Relaxed structures from a DFT study of the reaction O-H* + VCl4 → O-VCl3* + HCl (first ligand exchange) on α-cristobalite SiO2(101) with 4.9 single silanols per nm²

They can include metastable forms and reference structures, such as a clean host or a free molecule. Learned potentials proposed many of the starting structures, and made any amorphous part.

A slab (Cl3H15O64Si32V, net moment 1 μB), relaxed in r2SCAN+rVV10 with the first 40 atoms held:
115
Lattice="12.8567 0 0 -2.0524 12.6918 0 0 0 25" pbc="T T F"
H 7.08 2.814 6
H 3.353 5.987 6
H -0.375 9.16 6
H 8.755 12.333 6
H 1.73 0.184 6.474
H 10.859 3.357 6.474
H 7.132 6.53 6.474
H 3.405 9.703 6.474
O 5.86 1.102 7.332
O 2.133 4.275 7.332
O 11.262 7.448 7.332
O 7.535 10.621 7.332
Si 6.589 2.542 7.355
Si 2.862 5.715 7.355
Si -0.866 8.888 7.355
Si 8.264 12.061 7.355
Si 2.254 0.294 7.843
O 9.266 0.518 7.774
Si 11.383 3.467 7.843
O 5.539 3.691 7.774
Si 7.656 6.64 7.843
O 1.812 6.864 7.774
Si 3.929 9.813 7.843
O 10.942 10.037 7.774
O 0 2.816 7.898
O 9.129 5.989 7.898
O 5.402 9.162 7.898
O 1.675 12.335 7.898
Si 5.232 0.017 8.345
O 2.383 1.84 8.29
Si 1.505 3.19 8.345
O 11.512 5.013 8.29
Si 10.634 6.363 8.345
O 7.785 8.186 8.29
Si 6.907 9.536 8.345
O 4.058 11.358 8.29
O 7.806 2.577 8.414
O 4.078 5.75 8.414
O 0.351 8.923 8.414
O 9.48 12.096 8.414
Si 1.65 8.063 8.848
Si 9.104 1.717 8.858
O 10.406 2.673 8.865
Si 5.378 4.893 8.855
O 6.68 5.849 8.863
O 2.95 9.023 8.864
Si 10.783 11.238 8.855
O -0.775 12.197 8.862
O 5.214 0.684 9.815
O 1.508 3.837 9.819
O 10.642 7.001 9.827
O 6.943 10.195 9.814
O 1.458 7.464 10.334
O 8.91 1.138 10.358
O 5.195 4.337 10.362
O 10.633 10.654 10.356
O 5.469 8.528 11.194
Si 6.258 9.94 11.244
Si 4.551 0.481 11.268
O 0.033 2.208 11.263
Si 0.826 3.62 11.261
O 9.207 5.349 11.277
Si 9.978 6.774 11.276
O 1.696 11.761 11.258
O 3.563 1.694 11.648
O -0.18 4.843 11.58
O 8.962 7.987 11.604
O 5.224 11.141 11.562
Si 9.379 1.34 11.9
Si 5.668 4.566 11.897
Si 1.939 7.698 11.861
Si 11.076 10.893 11.9
O 10.854 0.744 12.15
O 3.415 7.104 12.114
O 7.129 3.943 12.155
O 2.061 9.28 12.171
O -0.308 10.298 12.217
O -1.67 12.465 12.235
O 9.48 2.904 12.274
O 5.801 6.135 12.262
O 5.749 0.469 12.353
Si 12.399 1.143 12.392
O 1.99 3.665 12.377
Si 8.68 4.3 12.406
O 11.144 6.823 12.398
Si 4.956 7.505 12.351
O 7.405 9.97 12.381
Si 1.254 10.655 12.353
Si -0.393 5.954 12.743
Si 8.733 9.117 12.747
Si 4.986 12.265 12.698
O 8.33 0.526 12.843
Si 3.317 2.837 12.784
O 0.887 6.943 12.827
O 10.006 10.112 12.827
O 4.6 3.818 12.851
O 5.163 8.247 13.788
O 1.701 11.277 13.8
O -0.231 1.793 13.862
O 8.911 4.958 13.874
O 4.557 11.451 14.079
H 0.655 1.712 14.242
O 2.927 2.2 14.218
H 9.811 4.907 14.223
O -0.742 5.243 14.162
H 6.036 8.159 14.196
O 8.369 8.427 14.172
H 4.877 10.54 14.181
H -0.25 4.457 14.42
H 8.852 7.641 14.444
H 3.618 1.864 14.809
V 2.592 11.635 15.253
Cl 5.475 0.958 15.654
Cl 3.459 9.984 16.363
Cl 0.856 11.917 16.552

A slab (Cl3H15O64Si32V, net moment 1 μB), relaxed in r2SCAN+rVV10 with the first 40 atoms held:
115
Lattice="12.8567 0 0 -2.0524 12.6918 0 0 0 25" pbc="T T F"
H 7.08 2.814 6
H 3.353 5.987 6
H -0.375 9.16 6
H 8.755 12.333 6
H 1.73 0.184 6.474
H 10.859 3.357 6.474
H 7.132 6.53 6.474
H 3.405 9.703 6.474
O 5.86 1.102 7.332
O 2.133 4.275 7.332
O 11.262 7.448 7.332
O 7.535 10.621 7.332
Si 6.589 2.542 7.355
Si 2.862 5.715 7.355
Si -0.866 8.888 7.355
Si 8.264 12.061 7.355
Si 2.254 0.294 7.843
O 9.266 0.518 7.774
Si 11.383 3.467 7.843
O 5.539 3.691 7.774
Si 7.656 6.64 7.843
O 1.812 6.864 7.774
Si 3.929 9.813 7.843
O 10.942 10.037 7.774
O 0 2.816 7.898
O 9.129 5.989 7.898
O 5.402 9.162 7.898
O 1.675 12.335 7.898
Si 5.232 0.017 8.345
O 2.383 1.84 8.29
Si 1.505 3.19 8.345
O 11.512 5.013 8.29
Si 10.634 6.363 8.345
O 7.785 8.186 8.29
Si 6.907 9.536 8.345
O 4.058 11.358 8.29
O 7.806 2.577 8.414
O 4.078 5.75 8.414
O 0.351 8.923 8.414
O 9.48 12.096 8.414
Si 9.11 1.722 8.845
Si 10.777 11.238 8.848
O 10.408 2.679 8.862
Si 5.376 4.89 8.852
O 6.677 5.848 8.864
Si 1.648 8.065 8.853
O 2.953 9.02 8.865
O -0.772 12.189 8.865
O 5.262 0.62 9.846
O 1.546 3.843 9.817
O 10.641 7.014 9.822
O 6.925 10.152 9.837
O 8.951 1.137 10.34
O 5.179 4.291 10.338
O 10.551 10.666 10.338
O 1.44 7.505 10.354
O 0.148 2.137 11.22
Si 4.625 0.384 11.306
Si 0.894 3.573 11.262
O 9.192 5.383 11.263
Si 9.996 6.786 11.283
O 5.458 8.542 11.324
Si 6.294 9.926 11.301
O 1.802 11.654 11.322
O 3.609 1.589 11.644
O -0.149 4.751 11.61
O 9 8.001 11.649
O 5.3 11.165 11.629
Si 9.475 1.4 11.849
Si 5.695 4.494 11.861
Si 1.94 7.655 11.887
Si 11.088 10.853 11.851
O -0.309 10.176 11.992
O 10.929 0.753 12.105
O 7.164 3.863 12.059
O 3.416 7.033 12.061
O 9.597 2.966 12.19
O 5.814 6.063 12.215
O -1.597 12.413 12.238
O 2.055 9.209 12.341
O 5.792 0.407 12.436
Si 12.482 1.102 12.358
O 2.061 3.6 12.382
Si 8.69 4.297 12.36
O 11.185 6.77 12.378
Si 4.954 7.414 12.379
O 7.453 9.946 12.421
Si 1.204 10.583 12.374
Si 5.12 12.323 12.734
O 8.402 0.664 12.812
Si 3.376 2.742 12.762
O 4.658 3.721 12.835
Si -0.379 5.879 12.754
O 0.91 6.855 12.841
Si 8.795 9.118 12.813
O 10.062 10.12 12.853
O -0.157 1.782 13.823
O 1.326 11.31 13.829
O 8.797 4.898 13.857
O 5.23 7.9 13.902
H 0.747 1.757 14.167
O 3.009 2.059 14.194
H 9.674 5.091 14.21
O -0.726 5.17 14.173
H 4.839 8.706 14.247
O 5.025 11.606 14.211
H -0.424 4.267 14.311
O 8.66 8.476 14.286
H 3.501 1.272 14.45
H 7.871 7.96 14.479
H 1.078 10.804 14.606
Cl 8.084 11.919 15.436
V 5.98 11.63 15.677
Cl 5.699 9.764 16.707
Cl 7.228 0.565 16.828
